Simulation summary

1. Hf-Nb-Bi compound Hf2NbBi [P4/mmm]: rVV10 atomic volume 22.3 Å³ per atom
2. V-Fe compound V2Fe [Fddd]: vdW-DF-cx (remark: doubtful: it includes the strain energy of another functional's geometry) ΔHf -0.05 eV/atom
3. Bi4Se3O4 [Amm2], -2.4% biaxial strain in the (010) plane: HSE atomic volume 19.1 Å³ per atom
4. Ge2STe [Pmn21]: DFT-LDA (remark: without LO-TO splitting) top zone-centre optical mode 277 cm^-1